Ba$_{2}$Bi in I4/mmm, No. 139
functional: r²SCAN+rVV10
density of states at the Fermi level: 0.41 per eV per atom

La$_{2}$RhTe in P2$_{1}$/m, No. 11
functional: r²SCAN+rVV10
density of states at the Fermi level: 0.47 per eV per atom

Cd$_{2}$OSe in Pnma, No. 62
functional: r²SCAN
density of states at the Fermi level: 0.006 per eV per atom

MoMnInC in P-3m1
functional: r²SCAN
density of states at the Fermi level: 0.31 per eV per atom

Sr$_{2}$Ag$_{2}$Sn in P4/mbm, No. 127
functional: r²SCAN
density of states at the Fermi level: 0.41 per eV per atom

Dy2Co2Al in Immm
functional: r²SCAN
density of states at the Fermi level: 0.71 per eV per atom

Sr$_{2}$TaNb$_{4}$O$_{9}$ in P4/mmm, No. 123
functional: r²SCAN
density of states at the Fermi level: 0.14 per eV per atom

Ba$_{4}$O$_{3}$ in R$\bar{3}$m, No. 166
functional: r²SCAN+rVV10
density of states at the Fermi level: 0.40 per eV per atom

Mn$_{3}$Co$_{4}$As in I4/mmm, No. 139
functional: r²SCAN
density of states at the Fermi level: 0.39 per eV per atom

La$_{4}$CoNi$_{2}$ in C2/m, No. 12
functional: r²SCAN
density of states at the Fermi level: 0.68 per eV per atom

Sr$_{2}$RuGa$_{6}$ in P$\bar{3}$m1, No. 164
functional: r²SCAN
density of states at the Fermi level: 0.31 per eV per atom

SrRh$_{2}$SnP in P4/nmm, No. 129
functional: r²SCAN
density of states at the Fermi level: 0.61 per eV per atom